Computed values

[r²SCAN with a full core hole] low-density a-InGaZnO4 (ρ = 5.53 g/cm³), O atom (neighbours Ga at 1.82 Å (which has 4 O), Ga at 1.89 Å (3 O), In at 2.06 Å (5 O); 3.01 Å from the defect) at an O vacancy (charge 0; the missing O was bonded to 2 In, 1 Ga and 1 Zn; nearest metals Ga at 1.4 Å, Zn at 1.6 Å, In at 2.5 Å, In at 2.9 Å and Ga at 3.1 Å), 1 eV broadening applied, energy calibrant: measured ZnO peak (remark: not checked against measurements; a learned potential made the glass): peak absorption cross section at the oxygen K edge (1st peak out of 2) = 1.02 Mb, oxygen K-edge photoabsorption cross section at peak 2 of 2 = 0.40 Mb
[r2SCAN meta-GGA] HZO [Pc, monoclinic], La_{Hf}, polar orthorhombic phase, Hf and Zr in alternate (001) planes, charge -1, atom: Hf with 7 O at 1.98 to 2.28 Å, 3.8 Å from the defect: ground-state partial charge on hafnium from Bader analysis = 2.63 e, shift in the QTAIM atomic charge of Hf from its value in the defect-free crystal = -0.03 e
[HSE06 ΔSCF on r²SCAN+rVV10 geometries] gaseous (benzene)(1,3-cyclohexadiene)ruthenium (Ru(C6H6)(chd)), C atom (bonded to 2 H and 2 C; one of 2 alike), isolated molecule (remark: its lab check passed, but lacked some of these elements): C 1s core ionization energy (vacuum-level reference, calibrated using one measured peak) = 289.71 eV, C 1s binding energy shift relative to C bonded to 4 H in gas-phase CH4 = -1.13 eV
[RPBE] Ru (hcp) bicrystal with a (11-27) symmetric tilt boundary, rotation axis [1-100] (remark: the same calculation in r2SCAN missed its lab check): E_GB = 1.966 J m⁻²